Simulation summary

Q: What does r2SCAN give for HfZrTi6Ge4 [Amm2]?
A: The mean distance from Hf to its 5 nearest neighbours is 2.726 Å.